{"compound": "Zr2B2C(01-18) slab", "space_group": "No. 166", "method": "r2SCAN", "γ_surf [J/m2]": 2.76}
{"compound": "LuZr3N4", "space_group": "Pm-3m", "method": "LDA", "computed bandgap energy [eV]": 0.00}
{"compound": "CuZnGa2Al(NH3)Se5S", "space_group": "No. 31", "method": "rev-vdW-DF2", "formation enthalpy [eV/atom]": -0.53}
{"compound": "TlVSiO5", "space_group": "No. 152", "method": "r2SCAN+rVV10", "mean atomic volume [Å³ per atom]": 16.3}
{"compound": "LuB3C3", "space_group": "No. 189", "method": "r2SCANh", "formation enthalpy [eV/atom]": -0.36}
{"compound": "Li6MgTe4", "space_group": "No. 166", "method": "r2SCAN+rVV10", "mean atomic volume [Å³ per atom]": 23.1}
{"compound": "ZrMnP", "space_group": "No. 62", "method": "r2SCAN", "mean atomic volume [Å³ per atom]": 14.8}
{"compound": "Zn8Ta7O24(NSO3)", "space_group": "No. 6", "method": "r2SCANh", "net magnetic moment μ [Bohr magnetons per atom]": 0.00}
{"compound": "Ca2Bi2Mg2O9", "space_group": "No. 165", "method": "PBEsol", "net magnetic moment μ [Bohr magnetons per atom]": 0.00}
{"compound": "Mn2Ir3Au2", "space_group": "I4/mmm", "method": "r2SCAN", "B_0 [GPa]": 189}
{"compound": "Cu2Hg2Be3SiTe8", "space_group": "No. 5", "method": "r2SCAN", "formation enthalpy [eV/atom]": -0.21}
{"compound": "Ru5Si4(102) slab", "space_group": "No. 62", "method": "r2SCAN", "vacuum work function [eV]": 4.60}
{"compound": "Y3Al2B3O12", "space_group": "No. 230", "method": "r2SCAN", "net magnetic moment μ [Bohr magnetons per atom]": 0.00}
{"compound": "AgV2O6", "space_group": "No. 15", "method": "r2SCAN+U", "computed bandgap energy [eV]": 0.75}
{"compound": "SC16 GaAs", "method": "r2SCAN", "net magnetic moment μ [Bohr magnetons per atom]": 0.00}
{"compound": "Mn3In2Te3O18", "space_group": "No. 155", "system": "neutral missing oxygen atom", "method": "r2SCAN", "vacancy-induced change in total magnetic moment [μ_B]": 0.00}
{"compound": "PbMg8Si7F48", "space_group": "R-3", "system": "(10-11) surface", "method": "r2SCAN", "γ_surf [J/m2]": 0.81}
{"compound": "Rh2IrS4", "space_group": "No. 12", "method": "r2SCAN+rVV10", "crystallographic density D_x [g/cm3]": 7.78, "energy above the lowest-energy combination of other phases [meV per atom]": 153, "cohesive energy per atom [eV/atom]": 4.95, "N(E_F) [per eV per atom]": 0.47}
{"compound": "BaAu4", "space_group": "No. 194", "method": "r2SCAN", "crystallographic density D_x [g/cm3]": 10.13, "energy above the lowest-energy combination of other phases [meV per atom]": 194, "cohesive energy per atom [eV/atom]": 3.50, "N(E_F) [per eV per atom]": 0.35}
{"compound": "Ti5Ge4", "space_group": "No. 62", "method": "PBEsol", "B_0 [GPa]": 142}
{"compound": "Li2Mg3HfW2O12", "space_group": "No. 146", "method": "r2SCAN+U, at 0 K, by one route", "P_sp [μC/cm²]": 68.2}
{"compound": "YIr2O6", "space_group": "No. 162", "method": "r2SCAN", "highest magnetic moment on any atom [μ_B]": 0.63, "volume magnetization μ_0M [T]": 0.00, "energy of the lowest non-ferromagnetic order relative to the ferromagnetic state [meV per magnetic atom]": -9}
{"compound": "LaB3N4", "space_group": "No. 190", "method": "r2SCAN+rVV10", "formation enthalpy [eV/atom]": -1.42}
{"compound": "LiLu2AgO4(001) slab", "space_group": "No. 10", "method": "r2SCAN+rVV10", "ionisation energy [eV]": 4.12}
{"compound": "Mo2AlC MAX phase", "space_group": "P63/mmc", "method": "HSE06", "computed bandgap energy [eV]": 0.00}
{"compound": "GeSi4H2Br", "space_group": "C2/m", "method": "r2SCAN+rVV10", "computed minimum direct energy gap [eV]": 1.60}
{"compound": "InAl3P4", "space_group": "Pmn21", "system": "(010) surface", "method": "r2SCAN", "ionisation energy [eV]": 5.75}
{"compound": "Ba7Sr6Cd(O2)14(032) slab", "space_group": "No. 2", "method": "r2SCAN", "γ_surf [J/m2]": 0.36}
{"compound": "UPt4Au(111) slab", "space_group": "No. 216", "method": "RPBE", "RPBE-calculated hydrogen adsorption energy ΔE_H* [eV]": -0.57, "RPBE-calculated sulfur adsorption energy ΔE_S* [eV]": -1.53, "RPBE adsorption energy of H relative to that of S [eV]": 0.97}
{"compound": "Na3Cd2SbO6", "space_group": "No. 70", "method": "r2SCAN", "crystallographic density D_x [g/cm3]": 5.68, "energy above the lowest-energy combination of other phases [meV per atom]": -35, "cohesive energy per atom [eV/atom]": 3.75}
{"compound": "Nb5WSb2", "space_group": "No. 134", "method": "r2SCAN", "formation enthalpy [eV/atom]": -0.25}
{"compound": "YPd4AgHg(010) slab", "space_group": "No. 65", "system": "slab: large", "method": "RPBE", "E_ads of CO (RPBE) [eV]": -0.81}